{"formula": "LiYI4", "sg": "P2/m", "xc": "r2SCAN+rVV10", "shortest Li–I distance [angstrom]": 2.98, "shortest Y–I distance [angstrom]": 2.98}
{"formula": "Rh2O3(II)-type Al2O3", "xc": "DFT-r2SCAN", "shortest Al–O distance [angstrom]": 1.85}
{"formula": "Cu3 La2 Pd2", "sg": "C2/m", "xc": "DFT-r2SCAN", "shortest Cu–Cu bond length [angstrom]": 2.36, "shortest Pd–Cu distance [angstrom]": 2.59, "shortest La–Cu distance [angstrom]": 3.02}
{"formula": "Ag1 Pd1 Sc1 Y1", "sg": "F-43m", "xc": "DFT-r2SCAN", "shortest Sc–Pd distance [angstrom]": 3.00, "shortest Y–Ag distance [angstrom]": 3.00}
{"formula": "B3 Fe2", "sg": "P6_3/mmc", "xc": "DFT-r2SCAN", "shortest B–B bond length [angstrom]": 1.77, "shortest Fe–B distance [angstrom]": 2.04}
{"formula": "Co(C10H8N2)(C2O4)", "sg": "C2", "xc": "r2SCAN+rVV10", "shortest H–C distance [angstrom]": 1.08, "shortest C–O distance [angstrom]": 1.26, "shortest N–C distance [angstrom]": 1.34, "shortest C–C bond length [angstrom]": 1.38, "shortest Co–O distance [angstrom]": 2.07}
{"formula": "LaCr2Al20", "sg": "Fd-3m", "xc": "DFT-r2SCAN", "shortest Cr–Al distance [angstrom]": 2.56, "shortest Al–Al bond length [angstrom]": 2.71, "shortest La–Al distance [angstrom]": 3.13}
{"formula": "B18 Ba2 Ca1", "sg": "P4/mmm", "xc": "DFT-r2SCAN", "shortest B–B bond length [angstrom]": 1.67, "shortest Ca–B distance [angstrom]": 3.07, "shortest Ba–B distance [angstrom]": 3.11}
{"formula": "Cs4 Np3 O12 Pb1", "sg": "Im-3m", "xc": "r2SCAN+U", "shortest Np–O distance [angstrom]": 1.91, "shortest Pb–O distance [angstrom]": 2.53, "shortest Cs–O distance [angstrom]": 3.13}
{"formula": "In2 Mg6 Pd1", "sg": "P-62m", "xc": "DFT-r2SCAN", "shortest Mg–Pd distance [angstrom]": 2.68, "shortest Mg–In distance [angstrom]": 3.03}
{"formula": "C21H15BiO6", "sg": "R3", "xc": "r2SCAN+rVV10", "shortest H–C distance [angstrom]": 1.08, "shortest C–O distance [angstrom]": 1.25, "shortest C–C bond length [angstrom]": 1.39, "shortest Bi–O distance [angstrom]": 2.33}
{"formula": "Ca1 Ni2 P2 Sr1", "sg": "P-3m1", "xc": "DFT-r2SCAN", "shortest Ni–P distance [angstrom]": 2.23, "shortest Ca–P distance [angstrom]": 3.05, "shortest Sr–Ni distance [angstrom]": 3.18}
{"formula": "Fe2As3P", "sg": "Pm", "xc": "DFT-r2SCAN", "shortest Fe–P distance [angstrom]": 2.26, "shortest Fe–As distance [angstrom]": 2.33}
{"formula": "N2 Sc1 Ti1", "sg": "P4/mmm", "xc": "DFT-r2SCAN", "shortest Sc–N distance [angstrom]": 2.17, "shortest Ti–N distance [angstrom]": 2.17}
{"formula": "Ag1 K1 N2 O6", "sg": "P2_1/c", "xc": "DFT-r2SCAN", "shortest N–O distance [angstrom]": 1.24, "shortest Ag–O distance [angstrom]": 2.36, "shortest K–O distance [angstrom]": 2.78}
{"formula": "NiAuAl4", "sg": "P4/mmm", "xc": "DFT-r2SCAN", "shortest Ni–Al distance [angstrom]": 2.43, "shortest Au–Al distance [angstrom]": 2.63}
{"formula": "Cr3 Mn1 W2", "sg": "R-3m", "xc": "DFT-r2SCAN", "shortest Cr–Cr bond length [angstrom]": 2.35, "shortest Cr–Mn distance [angstrom]": 2.44, "shortest W–Mn distance [angstrom]": 2.77}
{"formula": "Na5 O6 Pu1", "sg": "C2/m", "xc": "r2SCAN+U", "shortest Pu–O distance [angstrom]": 1.98, "shortest Na–O distance [angstrom]": 2.32}
{"formula": "Cu1 La2 Mn1 N1", "sg": "P4/mmm", "xc": "DFT-r2SCAN", "shortest Mn–N distance [angstrom]": 1.89, "shortest La–N distance [angstrom]": 2.62, "shortest La–Cu distance [angstrom]": 3.23}
{"formula": "CrRh6Al5", "sg": "Immm", "xc": "DFT-r2SCAN", "shortest Rh–Al distance [angstrom]": 2.57, "shortest Cr–Rh distance [angstrom]": 2.61}
{"formula": "Fr1 Mn5 Te8", "sg": "C2/m", "xc": "r2SCAN+rVV10", "shortest Mn–Te distance [angstrom]": 2.73, "shortest Fr–Te distance [angstrom]": 3.90}
{"formula": "ScCr2B2", "sg": "I4/mmm", "xc": "DFT-r2SCAN", "shortest B–B bond length [angstrom]": 1.80, "shortest Cr–B distance [angstrom]": 2.24, "shortest Sc–B distance [angstrom]": 2.52}
{"formula": "Ca6Bi3O2", "sg": "I4/mmm", "xc": "r2SCAN+rVV10", "shortest Ca–O distance [angstrom]": 2.28, "shortest Ca–Bi distance [angstrom]": 3.24}
{"formula": "Rb3BiPa2O9", "sg": "P-3m1", "xc": "DFT-r2SCAN", "shortest Bi–O distance [angstrom]": 2.13, "shortest Pa–O distance [angstrom]": 2.17, "shortest Rb–O distance [angstrom]": 3.04}